First-principles data

formula & symmetry & case & functional & remark & result \\
\hline
the gas-phase dissociation TiCp(OH)3⁺ → TiCp(OH)2⁺ + OH & - & - & ωB97M-V//ωB97X-D3(BJ) & not checked against measurements & E$_{diss}$ at 0 K 2.40 eV \\
dissociation of adsorbed CCHCHC into 2 adsorbed CHC on the Si-terminated NbSi$_{2}$(10-12) surface & - & - & harmonic transition-state theory on optB88-vdW//rev-vdW-DF2 & the same calculation in rev-vdW-DF2 missed its lab check on barriers & 200 °C forward rate constant, log10(k/s⁻¹) -2.3; 300 °C forward rate constant, log10(k/s⁻¹) 0.5; 400 °C forward rate constant, log10(k/s⁻¹) 2.4; base-10 logarithm of the per-site reverse rate constant in s⁻¹ at 300 °C and unit coverages -0.5 \\
AlOF (amorphous) & - & reaction Al* + 3 F* + 2 Si(CH3)3(OCH3)(g) → Al vacancy + AlF(OCH3)2(g) + 2 SiF(CH3)3(g) at a top Al atom (originally bonded to 4 F and 2 O), rebuilt surface, 1.39 nm² simulation cell & HSE06-D3(BJ)//r2SCAN+rVV10 & r2SCAN+rVV10 missed its lab check on which materials etch; one site of one small amorphous model & ΔE$_{overall}$ per atom removed 5.21 eV \\
the reaction TiCl4* + AlH2* → AlH2Cl* + TiCl3* on Al-terminated γ-TiAl(110) & - & - & harmonic transition-state theory on r2SCAN+rVV10//rev-vdW-DF2 & the same calculation in rev-vdW-DF2 missed its lab check on barriers; the slab's lower magnetic state isn't used & log10 of the forward rate constant in s⁻¹ at 200 °C, per site at unit coverages 8.6; log10 of the forward rate constant in s⁻¹ at 300 °C, per site at unit coverages 9.4; log10 of the forward rate constant in s⁻¹ at 400 °C, per site at unit coverages 9.9 \\
bare W(110) & - & reaction Mo(NtBu)2(NMe2)2 → Mo(NtBu)2(NMe2)* + NMe2* (Mo(NtBu)2(NMe2)2 = bis(tert-butylimido)bis(dimethylamido)molybdenum) at a full inhibitor layer of butanethiol (bound by BuSH → C4H9* + S* + ½ H2; 2.7 per nm²), less one molecule per cell,, 1.48 nm² cell & optB88-vdW//r2SCAN+rVV10 & not checked against measurements & E$_{TS}$ − E(separated reactants) -0.56 eV; energy barrier with respect to the adsorbed state 0.74 eV; transition-state energy difference between the inhibited and uninhibited surfaces (inhibited − uninhibited, each at its best site) 4.24 eV; final-state energy with products adsorbed, relative to reactants at infinite separation -0.79 eV \\
gas-phase ion-pair formation e⁻ + HfCl4(OMe2) → HfCl4⁻ + Me2O⁺ + e⁻ & - & - & ωB97M-V//ωB97X-D3(BJ) & not checked against measurements & reaction threshold energy from thermochemistry at 0 K 9.34 eV \\
InGaZnO$_{4}$ in the amorphous state & - & O atom (neighbours Zn at 1.88 Å (which has 3 O), Zn at 1.98 Å (4 O), Zn at 2.05 Å (4 O), Zn at 2.12 Å (4 O); 2.34 Å from the defect) at an O vacancy (charge +2; the missing O was bonded to 2 In and 2 Zn; nearest metals Zn at 2.2 Å, In at 2.3 Å, In at 2.4 Å, Zn at 2.5 Å and Zn at 3.4 Å) & r2SCAN ΔSCF & not checked against measurements; a learned potential made the glass; without the cell's charged background, about 0.2 eV higher per unit of positive charge & ΔE$_{B}$(O 1s) with respect to the pristine-film O average 0.34 eV \\
freestanding (110)-oriented tetragonal Hf$_{0.5}$Zr$_{0.5}$O$_{2}$ (P42/nmc) thin film with a thickness of 6 cation layers & - & Miller indices referred to a 3.6 × 3.6 × 5.2 Å cell, alternating Hf and Zr planes, 2 H$_{2}$O adsorbed per 26 Å² cell on each surface & one-shot HSE06 on r2SCAN+rVV10 orbitals and geometries & not checked against measurements; it may have no barrier to the lower form; sensitive to the arrangement of H; only metastable; the k-mesh can miss a band edge & mean IE of the two faces 6.70 eV; EA (average of both surfaces) 0.58 eV; theoretical E$_{g}$ (counting any surface states) 6.12 eV \\
Si & - & substitutional Sn neighboring substitutional Au, charge -1, atom: Si with 3 Si at 2.33 to 2.34 Å and 1 Au at 2.36 Å, 2.4 Å from the defect & HSE06 ΔSCF on r2SCAN geometries & such values missed their lab check; one k-point can split like atoms by about 0.3 eV; the frozen core may make Si's shifts 10 to 20% too large & ΔBE(Si 2p) vs. defect-free bulk -0.98 eV \\
W at the fcc Cu Σ5 (310)[001] symmetric tilt GB & - & preferred segregation site, areal solute density 1/0.81 nm⁻² & r2SCAN & - & solute-to-nearest-Cu distance for the W solute 2.63 Å; Bader charge of the tungsten solute 0.66 e; Hirshfeld magnetic moment of the W solute 0.00 μB; Voronoi volume of the W solute 14.3 Å^3 \\
rutile TiO2 & - & (110) film strained 25% of the way to the lattice of RhO2, space group Cmmm & LDA & not checked against measurements & ΔE$_{strain}$ relative to the unstrained structure 5.8 meV per formula unit; avg. in-plane stress (tensile +, compressive −) 1.5 GPa; in-plane strain imposed via the basal lattice parameter (positive = tensile) -0.68 %; strain applied to the film plane via the c lattice parameter (tension positive) 1.21 % \\
Al-terminated Al$_{3}$Ta(110) surface with one Al atom at 4.0 Å depth replaced by Cu & - & - & RPBE on rescaled rev-vdW-DF2 geometries & the same calculation in rev-vdW-DF2 missed its lab check on pure metals & substitutional energy of Cu at the Al site (μ_Cu and μ_Al from the pure solids) 0.60 eV \\
WS$_{2}$ monolayer on a polar CuInP$_{2}$Se$_{6}$ monolayer & - & WS$_{2}$ (2×2) on the copper side of the polar monolayer (1×1), the latter strained to match and polarized toward the interface & rev-vdW-DF2 & not checked against measurements & valence band maximum with respect to the top-surface vacuum level -5.522 eV; CBM vs. vacuum (top surface) -4.464 eV \\
the reaction MoF6* → MoF5* + F* on Mo(110) precovered with 5.3 CH3 per nm² & - & 1.12 nm² cell & RPBE//rev-vdW-DF2 & the barrier may be too high, as the path starts above the reactants' lowest state; it binds differently on the clean surface; the clean surface's value is doubtful & ΔΔE_TS (covered − clean, each vs. gas phase) 1.02 eV \\
amorphous In-Ga-Zn oxide (In:Ga:Zn = 2:2:1) & - & O atom (of a hydroxyl; neighbours Ga at 1.92 Å (which has 5 O), Zn at 2.00 Å (4 O); H at 0.995 Å; 1.0 Å from the defect) at interstitial H (charge +1; as a hydroxyl; nearest metals Ga at 2.3 Å, Zn at 2.5 Å, Zn at 2.9 Å, In at 3.0 Å and In at 3.1 Å), 1 eV broadening, energy scale calibrated to ZnO's measured peak & r2SCAN with a full core hole & not checked against measurements; a learned potential made the glass & absolute height of the 1st of 2 peaks in the oxygen K-edge absorption spectrum 1.19 Mb; O K-edge absorption cross section at the 2nd of 2 peaks 1.42 Mb \\
Rh & Fm-3m, #225 & Ge_Rh at the unstable stacking fault along the 1/6[11-2] slip path on (111) & RPBE on r2SCAN geometries & not checked against measurements & segregation energy at the site closest to the fault plane (negative = bound) -0.146 eV \\
Bi/1T-ZrS$_{2}$ monolayer with one upper-face S monovacancy (one Bi atom, no substrate) & - & transition-state structure for through-plane migration across the sheet & r2SCAN+rVV10 & - & sheet distortion energy (E$_{dist}$) 4.69 eV \\
aqueous species Fe(C$_{6}$H$_{4}$NO$_{2}$)(H$_{2}$O)$_{4}$²⁺ & - & octahedral, sextet, ligand bound by 1 carboxyl O and 1 ring N; ligand, in any protonation state: picolinate & ωB97M-V/SMD//B3LYP-D4 with no outer waters & - & Wiberg bond order of the Fe–O(carboxyl) bond 0.42; Fe–ligand Wiberg bond order (ring N donor) 0.29; min. Fe–O(aqua) Wiberg bond order (WBO) 0.22; max Wiberg BO for Fe–aqua bonds 0.24 \\
the gas-phase reaction Si(CH3)3(N(CH3)2) + SiH(NH2)3 → SiH(CH3)3 + Si(NH2)3(N(CH3)2) & - & second reactant: a molecular model of a hydride on nitride; surface modeled: silicon nitride & transition-state theory with Eckart tunneling on r2SCAN-D4//ωB97X-D3(BJ) & not checked against measurements & common logarithm of the high-pressure limiting rate coefficient in cm³ molecule⁻¹ s⁻¹ at 100 °C -31.1; common logarithm of the high-pressure limiting rate coefficient in cm³ molecule⁻¹ s⁻¹ at 200 °C -28.1; common logarithm of the high-pressure limiting rate coefficient in cm³ molecule⁻¹ s⁻¹ at 300 °C -26.2; common logarithm of the high-pressure limiting rate coefficient in cm³ molecule⁻¹ s⁻¹ at 400 °C -24.8 \\
adsorbed AlH(N(CH$_{3}$)$_{3}$) on Al$_{3}$Sc(111) with Al/Sc termination & - & - & rev-vdW-DF2 & this method missed its lab check & E$_{f}$ (vs. Al(s), CH$_{4}$(g), NH$_{3}$(g), H$_{2}$(g)) 1.47 eV \\
removal of SH from gaseous AlH(SH) to leave AlH & - & - & ωB97M-V//ωB97X-D3(BJ) & not checked against measurements & BDE at 0 K 2.49 eV \\
two-atom system of uncharged Ne and Zr in free space & - & lowest-lying state found, unrestricted orbitals & scalar-relativistic ωB97M-V & unlike r2SCAN's & 2M_S at R = 0.8 Å 0.00; 2M_S at R = 1.1 Å 2; 2M_S at R = 1.2 Å 2; 2M_S at R = 1.3 Å 2; 2M_S at R = 1.4 Å 2; 2M_S at R = 1.5 Å 2 \\
Mo1 P1 & P-6m2, #187 & freestanding 0.8-nm-thick (0001)-oriented thin film, 5 atomic planes thick, molybdenum outermost on each side & PBEsol on rescaled r2SCAN geometries & functionals differ widely on its moments & g(E$_{F}$), electronic density of states per atom at the Fermi level 1.24 states/(eV atom) \\
m-ZrO$_{2}$(-111) fluorinated to 18.0 F per nm² & - & ligand transfer F* + BCl3 → Cl* + BFCl2, which hands Cl to a top Zr atom (originally bonded to 5 F and 3 O), lateral cell area of 1.33 nm² & HSE06-D3(BJ)//r2SCAN+rVV10 & r2SCAN+rVV10 missed its lab check on barriers; a higher saddle may lie on the way; the starting site has a lower form; the surface is metastable, as it has a lower form & reaction barrier with respect to the adsorbed reactant 0.52 eV; transition-state energy vs. reactants at infinite separation 0.00 eV; barrier for the reverse step, starting from an intermediate 0.18 eV \\
aqueous cleavage of the Si-Si bond of SiH3-SiH3 (a cluster model of silicon) by OH⁻ with N(CH3)4⁺ & - & reactants plus 3 explicit H2O, preformed etchant complex conc. 1 M, associative mechanism & LC-ωPBE-D3(BJ)/SMD//B3LYP-D4 & this method missed its lab check; the change with temperature is unreliable & log10 of the pseudo-first-order Eyring rate constant per bond in s⁻¹ at 80 °C and 1 mol/L preassociated etchant 4.5 \\
reaction of adsorbed TaH$_{2}$ with adsorbed H to form adsorbed TaH and H$_{2}$ on the N-terminated (10-11) surface of ε-TaN & - & - & RPBE//rev-vdW-DF2 & freeing the products takes more than this barrier; an earlier saddle may be higher; a reactant or product has no intact minimum & ΔE‡ from the separately adsorbed reactants 1.52 eV \\
B-Ta$_{2}$O$_{5}$ & - & Mn atom occupying a Ta lattice site & r2SCAN with HSE06 band edges & this method missed its lab check on levels & ZPL energy for hole capture by the -2 charge state 2.89 eV; relaxation energy for hole capture in charge state -2 0.94 eV; mean phonon energy of the q → q + 1 hole-capture transition with q = -2 82 meV; lower-bound Huang-Rhys factor for capture of a hole by the defect with charge -2 11.4; classical nonradiative hole-trapping barrier (defect charge -2 before capture) 1.01 eV; photoluminescence linewidth at 300 K for recombination of a valence-band hole with the defect in charge state -2 0.68 eV \\
isolated Mn atom on suspended single-layer h-BN containing a hexavacancy whose 6 edge atoms are each passivated by one H & - & adatom at its adsorption site, supercell with 72 sheet atoms & r2SCAN+rVV10 & - & highest occupied level relative to vacuum on the atom side -4.54 eV; bottom empty electronic level, measured from the vacuum level on the side where the atom sits -2.75 eV \\
amorphous Si$_{2}$N$_{2}$O surface model with NH$_{2}$, OH and NH groups at respective areal densities of 1.7, 3.4 and 3.4 nm⁻² & - & reaction O-[C3H9Si]* + HfCl4 → O-HfCl3* + [C3H9Si]Cl at a full inhibitor layer of (dimethylamino)trimethylsilane (bound by SiMe3(NMe2) + H* → SiC3H9* + C2H7N; 2.5 per nm²), less one molecule per cell,, lateral cell area: 1.18 nm² & ωB97M-V//r2SCAN+rVV10 & not checked against measurements; its edge-sharing tetrahedra may be unusually reactive; one patch of a glass that a learned potential made; the slab has a lower form & E$_{TS}$ − E(separated reactants) 0.29 eV; energy barrier with respect to the adsorbed state 1.57 eV; final-state energy with products adsorbed, relative to reactants at infinite separation -0.90 eV; E(separated products) − E(separated reactants) -0.32 eV \\
rutile-structured TiO$_{2}$ with 2 aluminum substituted for titanium and 1 missing oxygen atom per 8 formula units & - & lowest-energy config. found, (110) film strained to match SnO$_{2}$, s.g. P1, ideal rutile axes a ≤ b, monodomain, 0 K, const. strain & LDA & the same calculation in r2SCAN+rVV10 missed its lab check; the cell is polar, so this may be a frozen ferroelectric's response; undoped rutile TiO2 comes out much too soft & large-signal out-of-plane permittivity over ±1 MV/cm 44.6; induced out-of-plane polarisation at a field of 1 MV/cm, in the stiffer sense 3.63 μC/cm²; electrostatic energy density stored at 1 MV/cm in the dielectrically stiffer direction along the film normal 1.77 J/cm³ \\
monoclinic HfO$_{2}$ & P2$_{1}$/c, #14 & C atom occupying an O lattice site neighboring a Ba atom occupying a Hf lattice site, charge +2, at a 3-fold site of O, C1 symmetry, local vibrational mode: the 3rd highest of 3 & HSE06 at r2SCAN's lattice & its lab check passed, but had no case like this; the structure may be metastable in r2SCAN; may lie within the host's longitudinal optical band & harmonic frequency 865 cm-1 \\
dissociation of adsorbed Si$_{3}$H$_{8}$ into adsorbed SiH$_{3}$SiH$_{2}$SiH$_{2}$ and adsorbed H on the Ru/Si-terminated (110) surface of CsCl-type RuSi & - & - & RPBE//rev-vdW-DF2 & not checked against measurements; an adsorbate has partly split & energy of reaction with all species adsorbed separately 0.15 eV \\